Calculated properties

Formula  Symmetry  System  Theory  Remark  Result
bare TiO2 anatase (001)  -  etch step NF3(g) → 2 F (each on 1 Ti) + NF (on 1 O), with the surface's Ti-O and Ti-O parted (NF3 breaking its N-F bond), 1.28 nm² supercell  rev-vdW-DF2//r2SCAN+rVV10  not checked against measurements; the surface is metastable, as it has a lower form  adsorption energy before reaction (negative if bound) -0.23 eV; reaction energy (from the separated reactants to the product) -4.66 eV
alpha-quartz silicon(IV) oxide  P3221, no. 154  Cu(i)-Ge(Si) associate, charge 0, spin 1/2, about C1 symmetry, nucleus: Cu with 2 O at 1.93 to 1.98 Å and 1 Ge at 2.33 Å, part of the defect and with the most spin  HSE06 hybrid DFT  not checked against measurements; this charge is never the stable one  quadrupole coupling eQVzz/h of ⁶³Cu 34.8 MHz; field-gradient asymmetry η 0.53
non-crystalline GeS2  -  reaction Ge-S + H2S → Ge-SH + H-S of one molecule with one Ge-S bond, 3-bond average, typical sites  r2SCAN+rVV10  barely checked against measurements; a learned potential made the glass; probably about 0.2 eV too low, to judge by coupled cluster on molecules  transition-state energy (relative to the free gas and the empty glass) 1.19 eV; activation barrier (from the molecule's lowest state beside the bond) 0.98 eV
CoH(PF3)4* ⟶ CoH(PF3)3* + PF3* on Co/Si-terminated CoSi(100) with a N(CH3)2 areal density of 2.6 per nm²  -  supercell area of 1.56 nm²  harmonic transition-state theory on optB88-vdW//rev-vdW-DF2  the same calculation in rev-vdW-DF2 missed its lab check on clean surfaces' barriers; it may split as it lands; only an estimate, as no saddle converged; may be too fast, as any rise to the separated fragments isn't counted  log10 of the forward rate constant in s⁻¹ (200 °C) 3.6; log10 of the forward rate constant in s⁻¹ (300 °C) 4.9; log10 of the forward rate constant in s⁻¹ (400 °C) 5.8
clean (110) surface of tantalum  -  O atom (bonded to H and C, and to 2 Ta of the surface) of intact adsorbed hexafluoroacetylacetone (enol), adsorbate coverage of 0.81 per nm²  RPBE ΔSCF on r2SCAN+rVV10 geometries  not checked against measurements  core-level O 1s binding-energy shift (relative to O bonded to H and C in gaseous Hhfac, after adding the adsorbate-free surface's work function) -1.39 eV
titanium(IV) carbide  Fm-3m, no. 225  interstitial niobium diffusion  r2SCAN meta-GGA  not checked against measurements  migration barrier (in all three dimensions) 2.90 eV; solution energy at the highest saddle (against bulk Nb) 10.76 eV; energy of the true interstitial above the lowest form, where it takes a host atom's site 1.88 eV; migration barrier as a true interstitial, never resting on a host atom's site 1.02 eV
amorphous Ga-Zn oxide (Ga:Zn = 1:5)  -  O atom (neighbours Ga at 1.85 Å (which has 4 O), Zn at 1.98 Å (4 O), Zn at 1.98 Å (4 O), Zn at 2.33 Å (5 O)), defect-free, quenched sample 7, 1 eV broadening, energy scale calibrated to ZnO's measured peak  LAK with a full core hole on r2SCAN geometries  such values missed their lab check; a learned potential made the glass  onset of the O K-edge absorption (where the cross-section reaches 0.25 Mb) 532.21 eV; centroid of the O K-edge absorption (over 528 to 548 eV) 538.48 eV; peak energy of the O K-edge absorption (1st of 2 peaks) 535.5 eV; peak energy of the O K-edge absorption (2nd of 2 peaks) 544.8 eV
a-HfO2 with an areal fluorine density of 6.7×10¹⁴ cm⁻²  -  ligand transfer F* + AlCl2(CH3) → Cl* + AlFCl(CH3), which hands Cl to a top Hf atom (originally bonded to 5 F and 1 O), 1.19 nm² supercell  RPBE//r2SCAN+rVV10  r2SCAN+rVV10 missed its lab check on barriers; a higher saddle may lie on the way; one patch of a glass that a learned potential made; the surface is metastable, as it has a lower form  activation barrier (from the adsorbed state) 0.62 eV; transition-state energy (relative to the separated reactants) -0.25 eV; reverse barrier (from the adsorbed products) 0.59 eV
amorphous indium zinc oxide with an atomic In:Zn ratio of 1:5  -  O atom (neighbours Zn at 1.89 Å (which has 4 O), Zn at 1.95 Å (4 O), Zn at 1.97 Å (4 O), Zn at 2.07 Å (4 O); 3.86 Å from the defect) at an O vacancy (charge 0; the missing O was bonded to 2 In and 2 Zn; nearest metals In at 1.5 Å, Zn at 2.0 Å, In at 2.5 Å, Zn at 2.5 Å and Zn at 3.3 Å)  r2SCAN with a full core hole  such values missed their lab check; a learned potential made the glass; includes a lasting rearrangement of the glass  shift of the onset of the O K-edge absorption (relative to the same atom without the defect) 0.48 eV; shift of the centroid of the O K-edge absorption (relative to the same atom without the defect) -0.13 eV
amorphous In2O3 (a-In2O3)  -  O atom (bonded to 4 In; 2.43 Å from the defect) at an O vacancy holding two H (charge 0; as two H on metals; the missing O was bonded to 4 In; nearest metals In at 2.0 Å, In at 2.2 Å, In at 2.3 Å, In at 2.4 Å and In at 3.3 Å)  HSE06 on r2SCAN geometries  such values missed their lab check; a learned potential made the glass; the sign means little, as η is near 1  quadrupole coupling C_Q of ¹⁷O -1.23 MHz
HfO2 in the orthorhombic Pbcn structure with 3.12% Sc and 3.12% V substitution on the cation sublattice  -  zero external stress, random alloy modelled by one Hf30ScVO64 SQS  r2SCAN+rVV10  not checked against measurements  energy relative to the polar Pca21 phase 48.0 meV per formula unit
β-Si3N4(0001) surface with 6.0 NH2 and 6.0 NH groups per nm²  -  N atom (in a molecule with no bond to the surface; bonded to H, C and Si; one of 2 alike) of intact adsorbed SiH2(NHtBu)2, adsorbate coverage of 0.67 per nm²  r2SCAN+rVV10  -  bond length N-H 1.01 Å; bond length N-C 1.47 Å; bond length N-Si 1.71 Å; height above the adsorbate-free surface's top heavy atom 2.8 Å